DFT results

Task: estimate the GGA-PBEsol result for FeCoPdRu (space group Pmmm).
Answer: average volume per atom 12 Å^3/atom

Q: What does PET-MAD-S 1.6 (machine-learned potential) give for ordered Hf2Al0.5Ga0.5 (space group P4/mcc)?
A: The average volume per atom is 20 Å^3/atom.

Q: What does DFT-LDA give for Ge2Sc2Te5 (space group P-3m1) (+1.2% biaxial strain in the (0001) plane)?
A: The calculated minimum direct energy gap is 0.785 eV.

Task: estimate the GGA-PBEsol result for CdZnGa4O8 (space group F-43m) (at 20 GPa).
Answer: a 8.248 Å, ρ 6.920 g/cc, average nearest-neighbour interatomic distance 1.942 Å, shortest O–X distance (X in the first shell) 1.933 Å, longest O–X distance (X = first-shell neighbor) 2.031 Å and volumetric strain -8.726 %